1. BaV3O8 in C2/m, +2% biaxial strain in the (001) plane, other dimensions held: PET-OMat-S (machine-learned potential) strain-induced change in total energy 5.070 meV per atom, average in-plane normal stress (+ tensile, − compressive) 2.459 GPa
2. CaMgZr₂O₆ in Pmn2₁: B1WC calculated E_gap 5.5 eV
3. PbHgSe₂ in R3̄m: r²SCAN formation energy per atom -0.4 eV atom⁻¹
4. Hf2ScN in P63/mmc, -3% biaxial strain in the (10-10) plane: GGA-PBEsol volume per atom 16 Å^3/atom
5. Hf₂GaN in P6₃/mmc: PET-OMat-S (machine-learned potential) B_0 155 GPa
6. NbCo₃NiAg in Cm, Cm order with 42% unlike pairs: HSE (remark: doubtful) magnetization M 0.9 μB per atom
7. Ta3NbRu3Co in Amm2, +3% shear strain between [100] and [001]: AM05 (remark: doubtful: the average over energy may be far from the value at the Fermi level itself, and can even change the other way) DOS within ~0.2 eV of E_F 0.887 states/eV per atom
8. ScAu₆Zn in Cm: AM05 (remark: doubtful: it includes the strain energy of another functional's geometry) relative energy vs. P4/mmm ordering 0.303 meV per atom